Simulation summary

As_Si at the a-Ti0.33Si0.67/Si contact (plane 3, site 1, 4 Si neighbours, sample 1)
functional: r²SCAN (VASP, relaxed, force limit: 0.01)
energy of segregation from the bulk: -0.635 eV
electron barrier height shift: -0.487 eV
excess volume introduced by the dopant: 1.72 Å^3

In for Si in plane 1 (site 1, with 2 Ti and 3 Si as neighbours) at a contact of amorphous Ti0.50Si0.50 on Si, wide sample 1
functional: a tunnelling model on r²SCAN (VASP, unrelaxed, spin orbit: False)
log10(ρc [Ω·cm²]): -8.44

O on Pd(111) under +1% strain
functional: BEEF-vdW (VASP)
Ead of O at 1/4 ML coverage: -1.16 eV
Δφ(θ = 1/4 ML): 0.62 eV

substitutional sulfur impurity at the a-Ti0.50(Si,Ge)0.50-on-Si0.5Ge0.5 contact (sample 11, atomic plane 1, Si site 1, first shell of 2 Ge and 2 Si)
functional: a tunnelling model on r²SCAN (VASP, relaxed, force limit: 0.01)
log10(ρc [Ω·cm²]): -8.94

O on Ni–Cu–Ni(111) under -3% strain
functional: PET-MAD (a learned potential)
Ead of O at 1/4 ML coverage: -3.50 eV
incremental adsorption energy of O from 1/4 to 1/2 ML coverage: -2.19 eV
differential adsorption energy of oxygen on going from 1/2 to 1 monolayer: -0.297 eV
ν(O–surface) at 1/4 ML coverage: 579 1/cm

a Σ9(114) grain boundary in W with Si for its tight atom
functional: PET-MAD (a learned potential)
E_seg per defect: -1.99 eV
GB expansion eGB: 0.735 Å

Ge jump along Si⁴⁺–O–Si⁴⁺ (a-SiO2, structure G, bridge 21, θ(Si–O–Si) = 130°)
functional: PET-MAD (a learned potential)
final-state energy relative to the initial state of the hop: -0.318 eV
migration barrier: 0.838 eV

interfacial Si hop in Si(110)/SiO2 (model D, route Si³⁺-O-Si⁴⁺, across #7, Si-O-Si = 127°, strain ε = -3.0%)
functional: PET-MAD (a learned potential)
final-state energy relative to the initial state of the hop: 0.126 eV
migration barrier: 0.435 eV

O on Ru–Rh–Ru(0001) under +1% strain
functional: r²SCAN (our DFT code)
Ead of O at 1/4 ML coverage: -3.25 eV
incremental adsorption energy of O from 1/4 to 1/2 ML coverage: -2.71 eV
differential adsorption energy of oxygen on going from 1/2 to 1 monolayer: -2.21 eV
Δφ(θ = 1/4 ML): 0.24 eV
ν(O–surface) at 1/4 ML coverage: 498 1/cm

Si0.5Ge0.5 contacted by amorphous Ti0.50(Si,Ge)0.50 (wide sample 2) with Sn in place of Ge at site 8 of plane 5 (neighboring atoms: 1 Ge, 3 Si)
functional: HSE06 + spin-orbit coupling
energy of segregation from the bulk: -0.0231 eV
electron barrier height shift: -0.000363 eV

Mo Σ3(110) twist GB containing a monovacancy on the large-volume site
functional: PET-MAD (a learned potential)
E_seg per defect: -0.265 eV
grain boundary energy: 2.46 J/m²
GB expansion eGB: 0.533 Å

exchange reaction of HCOF with F2(H3C)Si-OCF3
functional: r²SCAN-D4 (Psi4)
barrier: 1.208 eV
ΔE_rxn: -0.361 eV

a Σ27(115) grain boundary in Ir with Si in hole 1
functional: r²SCAN (VASP, on a learned potential's structure, coarse mesh)
E_seg per defect: -1.23 eV

Ge hopping along Si⁰-C(for Si¹⁺)-NH(for O) at a Si(110)/SiO2 interface, model A (entry 46: Si-Si 2.36 Å, Si-O-Si 146°) at +6.0% strain
functional: PET-MAD (a learned potential)
final-state energy relative to the initial state of the hop: -0.260 eV
migration barrier: 0.211 eV

Σ3(112) grain boundary in Mo with O at both interstitial site 3 and the tight substitutional site
functional: PET-MAD (a learned potential)
E_seg per defect: -2.06 eV
grain boundary energy: -4.84 J/m²
GB expansion eGB: 1.07 Å

O-doped Ru (10-11) GB (interstitial site 2)
functional: LDA (SIESTA, on a learned potential's structure, basis: double-ζ polarised, mesh ang: 32, transmission mesh ang: 180)
grain boundary specific resistivity: 0.5349 fΩ m²